formula, system, method, remark, result
amorphous In-Ga oxide (In:Ga = 2:1), "In atom (bonded to 5 O; to 6 O without the defect; 2.39 Å from the defect) at an O vacancy (charge 0; the missing O was bonded to 2 In and 1 Ga; nearest metals Ga at 1.5 Å, In at 1.9 Å, In at 2.4 Å, In at 3.2 Å and Ga at 3.3 Å)", r2SCAN meta-GGA, "such values missed their lab check, which had only other elements; a learned potential made the glass", quadrupole coupling C_Q of ¹¹⁵In 159 MHz; field-gradient asymmetry η 0.53
a-In-Ga-O (cation ratio In:Ga = 3:1), "In atom (bonded to 5 O; 3.87 Å from the defect) at interstitial H (charge -1; as H on metal; nearest metals Ga at 1.7 Å, In at 2.0 Å, Ga at 2.6 Å, In at 3.6 Å and Ga at 3.7 Å)", LAK on r2SCAN geometries, "such values missed their lab check, which had only other elements; a learned potential made the glass; usually not the lowest form at this charge; the sign means little, as η is near 1", quadrupole coupling C_Q of ¹¹⁵In 105 MHz
a-In-Zn-O (cation ratio In:Zn = 5:1), "In atom (bonded to 6 O; 2.89 Å from the defect) at interstitial H (charge +1; as a hydroxyl; nearest metals In at 2.6 Å, In at 2.8 Å, In at 2.9 Å, In at 2.9 Å and In at 3.1 Å)", HSE06 on r2SCAN geometries, "such values missed their lab check, which had only other elements; a learned potential made the glass", quadrupole coupling C_Q of ¹¹⁵In 214 MHz
"amorphous mixed oxide of indium, gallium and zinc in the atomic proportions 4:1:1", "In atom (bonded to 5 O; 3.14 Å from the defect) at an O vacancy with one H 2.5 Å away (charge -1; as H on metal; the missing O was bonded to 4 In; the metals nearest to the vacant site are In at 1.9 Å, In at 2.0 Å, In at 2.0 Å, In at 2.4 Å and In at 3.7 Å)", HSE06 on r2SCAN geometries, "such values missed their lab check, which had only other elements; a learned potential made the glass; the structure isn't a minimum in HSE06; it may ionize in a larger cell; metals trap two of the electrons, and in HSE06 such forms are almost never as stable as charge +1; includes a lasting rearrangement of the glass", quadrupole coupling C_Q of ¹¹⁵In 247 MHz
"amorphous mixed oxide of indium, gallium and zinc in the atomic proportions 2:3:1", "In atom (bonded to 6 O; 3.59 Å from the defect) at an O vacancy (charge +2; the missing O was bonded to 2 In and 2 Ga; nearest metals Ga at 2.4 Å, In at 2.5 Å, Ga at 2.6 Å, In at 2.9 Å and In at 3.6 Å)", r2SCAN meta-GGA, "such values missed their lab check, which had only other elements; a learned potential made the glass; the sign means little, as η is near 1", quadrupole coupling C_Q of ¹¹⁵In -195 MHz; field-gradient asymmetry η 0.92